{"formula": "SnO2 (P42/mnm) with Se on 4.17% of the Sn sites (1.1×10²¹ cm⁻³)", "case": "periodic array of neutral dopants, at the undoped r2SCAN lattice, no spin-orbit coupling", "xc": "HSE06 on r²SCAN geometries", "remark": "not checked against measurements", "mean energy of the Se p level in the conduction band (above the valence band edge) [eV]": 5.62, "bottom of the Se p level in the conduction band (above the valence band edge) [eV]": 5.53, "top of the Se p level in the conduction band (above the valence band edge) [eV]": 5.74, "filling of the Se p level in the conduction band [%]": 0.0, "share on Se of the Se p level in the conduction band [%]": 43}